We ran PBEsol on ordered Zn0.5Cd0.5In2Se4 (C2) and found that its CBM effective mass is 0.09 m0.
When a Ga dopant on a Zn site (site 5 of 7) in S4 Se2 Te1 Zn7 (R3m) (site fraction 1/21) is calculated with AM05, the calculated gap between the highest occupied and lowest unoccupied levels is 0.000 eV.
When the C54 titanium disilicide (001) surface (slab thickness = 4.3 Å) is calculated with PBE, the work function Φ is 3.94 eV. When TiSi2 (Fddd) is measured, the work function is 3.95 eV.
When HfVSi4 (Amm2) is calculated with PBE, the a-axis lattice constant is 3.605 Å, the lattice constant b is 3.565 Å, the c-axis lattice parameter is 13.80 Å, the calculated density is 6.401 g/cm3, the mean nearest-neighbour distance is 2.520 Å and the minimum distance between any two atoms is 2.400 Å.
We ran HSE06 on ordered Si0.25Ge0.75 (Imm2) and found that its calculated smallest direct gap is 0.699 eV.
We ran PBE on an In dopant on a Sn site in Hf1 O4 Sn1 (Pmn2_1) (site fraction 1/4) and found that its calculated maximum gap around the Fermi energy is 2.334 eV and its calculated gap between the highest occupied and lowest unoccupied levels is 0.000 eV.
When a (110) thin film of silver chloride (around 10 Å in thickness) is calculated with HSE06, the calculated smallest direct gap is 2.488 eV.
We ran r²SCAN on Cu substituting for Hg in wurtzite HgS (P63mc) (1 in 18) (remark: doubtful: it includes the strain energy of another functional's geometry) and found that its substitution energy is 0.30 eV.
We ran PBEsol on a neutral Sn vacancy (next to 5 S and 1 Se) in Sn2S3Se (Imm2) (24-atom cell, from the pure elements) and found that its energy of formation is 2.95 eV.
We ran PBEsol on the ordered Mo0.75W0.25Si2 (010) surface (Immm) (slab thickness = 7.8 Å) and found that its work function Φ is 4.50 eV.
We ran PBEsol on the As1 In3 N1 P1 (11-20) surface (P3m1) (slab thickness = 8.0 Å) and found that its mean nearest-neighbour distance is 2.335 Å, its distance between the top and bottom atomic planes of the slab is 7.162 Å and its minimum distance between any two atoms is 2.083 Å.
When Co2 Fe1 Ti1 (Fm-3m) is calculated with PBE (remark: doubtful), the N(E) within ~0.4 eV of EF is 0.887 states/eV per atom and the degree of spin polarisation around EF is -15.31 %.
We ran PET-MAD-S 1.6 (machine-learned potential) on YScN2 (P4/mmm) and found that its shear modulus (VRH average) is 135.5 GPa, its VRH Young's modulus is 317.9 GPa, its ΔE_mix vs. Fm-3m ScN and Fm-3m YN is 103.1 meV per atom, its Poisson's ratio (Voigt–Reuss–Hill average) is 0.173, its longitudinal sound speed in the polycrystalline material is 8.187 km/s and its transverse acoustic velocity vT in polycrystalline form is 5.148 km/s.
When the neutral O interstitial in C2 Nb1 Sc1 (R-3m) (28-atom cell, μi = μi(pure element)) is calculated with LDA (remark: doubtful: it includes the strain energy of another functional's geometry), the energy of formation is -0.43 eV.
When the (001) surface of MnGe (P213) (7.1 Å film) is calculated with PBE, the work function Φ is 4.35 eV.
When In substituting for W in WVS4 (P-6m2) (1 in 4) is calculated with PBE+D3(BJ), the a-axis lattice constant is 3.222 Å, the c-axis lattice parameter is 11.75 Å, the average distance from the impurity site to the 6 nearest atoms is 2.548 Å and the relative variation of the volume per atom is 4.007 %.
We ran PBE on MoSi3C4 (P-43m) (remark: not the ground state; doubtful) and found that its N(E) within ~0.4 eV of EF is 0.340 states/eV per atom and its maximum spin magnetic moment on a single atom is 1.227 μ_B.
We ran PBEsol on a neutral Zr vacancy defect in ordered Hf0.5Zr0.5O2 (P-4m2) ((001)-oriented, in-plane biaxial strain of -0.75%, supercell size 24 atoms) and found that its cell spin magnetic moment is 4 μ_B and its maximum spin magnetic moment on a single atom is 0.516 μ_B.
We ran LDA on a neutral S-on-Sb antisite (site 2 of 2) in Sb4S3Te3 (P-1) (30-atom cell) and found that its mean outward NN displacement Δr around the defect is 0.078 Å and its largest displacement of a host atom is 0.448 Å.
When a (0001) film of LiNbO3 (about 9 Å thick, with H for the outermost Li) is calculated with PBE, the electron affinity (EA) is 4.42 eV.
We ran PET-MAD-S 1.6 (machine-learned potential) on I6 Pb1 Sr1 Tl2 (C2/m) and found that its bulk modulus B0 is 16 GPa.
We ran PET-OMAD-S (machine-learned potential) on MgHfN2 (I-42d) and found that its atomic volume is 13.9 Å^3/atom.
We ran revPBE+D3(BJ) on the H1 La1 S1 (100) surface (P4/nmm) (slab thickness = 16.3 Å) and found that its electron affinity (EA) is 2.95 eV.
When a neutral Si-on-Pt antisite defect in Pt1 Si1 Zr1 (Pnma) (24-atom cell, μi = μi(pure element)) is calculated with PET-OMat-S+D3(BJ) (machine-learned potential), the energy of formation is 1.84 eV.